monoclinic Ni3Ge4 in C2/m / DFT (r2SCAN) / shear modulus G: 54 GPa / Young's modulus E: 144 GPa
triclinic Sr24Hf5VO36 in P-1 / r2SCAN0 / mean atomic volume: 15.3 Å^3/atom
hexagonal ZrMoN2 in P63/mmc, nonmagnetic calculation / DFT (r2SCAN) / mean atomic volume: 11.0 Å^3/atom
(100) orthorhombic Mn11Ge8 surface in Pnma / RPBE / DFT-RPBE adsorption energy E_ads of O: -0.58 eV / DFT-RPBE adsorption energy E_ads of N: -0.72 eV / RPBE adsorption energy difference E_ads(N) − E_ads(O): -0.134 eV
rhombohedral Sc3C in R-3m / DFT (r2SCAN) / calculated bandgap: 0.00 eV
PmAg2Cd in Fm-3m / DFT (r2SCAN) / crystal density: 8.97 g cm⁻³ / decomposition energy (negative if stable): 16 meV per atom / density of states at the Fermi energy: 0.94 per eV per atom
cubic Zr2O in Pn-3m, nonmagnetic calculation / DFT (r2SCAN) / mean atomic volume: 18.9 Å^3/atom
monoclinic Co3Ni8 in C2/m / DFT (r2SCAN) / maximum local magnetic moment: 2.00 Bohr magnetons / saturation magnetization: 1.14 T / absolute DOS spin polarization at EF: 69 % / energy of the lowest non-ferromagnetic order relative to the ferromagnetic state: 32 meV per magnetic atom
spinel nickel germanate / r2SCAN+U / crystal density: 6.03 g cm⁻³ / decomposition energy (negative if stable): -49 meV per atom
(210) orthorhombic zirconium monogermanide surface in Pnma, slab: large / RPBE / DFT-RPBE adsorption energy E_ads of F: -1.518 eV
tetragonal Sc3InS6 in I41/amd / the study of doping limits (r2SCAN, against HSE06's band edges) / p-type doping limit above the VBM: 1.02 eV / n-type dopability limit below the conduction-band minimum (CBM): -0.51 eV / minimum of the electron and hole doping limits: -0.51 eV
hexagonal CaAl3 in P63/mmc / DFT (r2SCAN) / rms Fermi velocity: 7.63 10⁵ m/s / a-axis plasma frequency: 5.25 eV / ωp,b: 5.25 eV / c-axis plasma frequency: 7.13 eV
(0001) rhombohedral Hf3Co8Ga surface in R-3m / PET-MAD, on structures that it relaxed and DFT didn't (remark: on (0001), O next to Hf, H to Co and Hf) / activation energy for H2O* dissociation (ML potential energies and geometries): 0.31 eV / transition-state energy ETS for dissociative adsorption of H2O (ML force field for both relaxation and energies): -0.935 eV / MLIP energy of adjacent coadsorbed H2O fragments (MLIP-relaxed structures): -2.24 eV
(112) tetragonal Ni3Pt4Ga surface in I4/mmm / DFT (LDA) / work function: 5.29 eV
hexagonal Ta2Mo3Si in P63/mmc / r2SCAN+rVV10 / calculated bandgap: 0.00 eV
(0001) hexagonal Zr5Pb3Sn surface in P63/mcm / DFT (r2SCAN) / surface energy γ: 1.40 J/m²
Ba15MoP48 in P1, no spin / r2SCAN+rVV10 / ΔHf: -0.74 eV/atom
monoclinic CaZr4Te2Se6 in C2/m / DFT (r2SCAN) / K0: 37 GPa
Mg16Cr7AsN24 in Pm / DFT (r2SCAN) (remark: the magnetic order is undecided) / maximum local magnetic moment: 0.90 Bohr magnetons / saturation magnetization: 0.14 T
Cs24Cr7MoO28 in P1 / r2SCAN+U / mean atomic volume: 23.6 Å^3/atom
monoclinic MgZn2Se3 in Cc, Li replacing Mg / r2SCAN, against HSE06's band edges / acceptor level above the VBM: 0.42 eV / deepest defect level measured from the nearest band edge: 0.42 eV
Ce2Pd9Sb3 in Cmcm / DFT (r2SCAN) / maximum local magnetic moment: 0.96 Bohr magnetons / saturation magnetization: 0.00 T / absolute DOS spin polarization at EF: 0.00 % / energy of the lowest non-ferromagnetic order relative to the ferromagnetic state: -5 meV per magnetic atom
orthorhombic Pr3Au5In in Pmn21, slab: large / RPBE (remark: −1.80 eV and −2.22 eV on other faces) / DFT-RPBE adsorption energy E_ads of O: -1.75 eV
tetragonal Ag8Cd15Al8RhO32 in I-4 / hybrid DFT (HSE06) / calculated bandgap: 1.11 eV